Simulation summary

When a strontium metavanadate (100) [Pnma]/GST(0001) [P-3m1] stack is calculated with r2SCAN+rVV10, the separation work is 0.193 J m-2, the shortest interfacial contact distance is 2.90 Å and the interfacial dipole energy is 1.58 eV.
We ran r2SCAN+rVV10 on a Bi3Se4(0001) [R-3m]/barium hydride bromide (001) [P4/nmm] stack (remark: this method failed a lab check: work of separation) and found that its separation work is 0.193 J m-2.
We ran r2SCAN+rVV10 on two-layer KC2H3O3 and found that its interfacial work of separation is 0.210 J m-2, its shear stiffness K_s is 18.4 GPa/nm and its z_min(upper-layer nuclei) − z_max(lower-layer nuclei) is 0.422 Å.
When a niobium monoboride (010) [Cmcm]/tungsten carbide (10-10) [P-6m2] stack, lattice match 2 is calculated with r2SCAN+rVV10, the separation work is 5.26 J m-2, the shortest interfacial contact distance is 2.03 Å and the contact potential difference is -1.32 eV.
When a KAs(001) [P212121]/magnesium bromide (0001) [P-3m1] stack is calculated with r2SCAN+rVV10, the separation work is 0.164 J m-2, the shortest interfacial contact distance is 3.26 Å and the interfacial dipole energy is -0.255 eV.
When a BaAgP(10-10) [P63/mmc]/ScNiSb(100) [F-43m] stack, lattice match 3 is calculated with r2SCAN+rVV10, the separation work is 1.54 J m-2, the shortest interfacial contact distance is 2.31 Å and the interfacial dipole energy is -0.341 eV.
We ran r2SCAN+rVV10 on a TaNi2(112) [I4/mmm]/titanium nitride (100) [Fm-3m] stack, lattice match 2 and found that its separation work is 2.79 J m-2, its shortest interfacial contact distance is 1.82 Å and its contact potential difference is 1.70 eV.
We ran r2SCAN+rVV10 on a hafnium dodecaboride (100) [Fm-3m]/copper(100) [Fm-3m] stack, lattice match 4 and found that its separation work is 3.06 J m-2, its shortest interfacial contact distance is 2.09 Å and its contact potential difference is -0.618 eV.